Computed values

compound	system	method	remark	A$_{iso}$(²⁹Si) [MHz]	silicon-29 dipolar hyperfine coupling constant (A∥ − A$_{iso}$)/2 [MHz]
alpha-quartz SiO$_{2}$	C dopant on a Si site next to a C dopant on a Si site, charge +1, spin 1/2, about C1 symmetry, nucleus: Si with 4 O at 1.60 to 1.66 Å, 1.66 Å from the atom with the most spin	HSE06 hybrid DFT	the isotropic part lacks core polarization	40.4	-0.82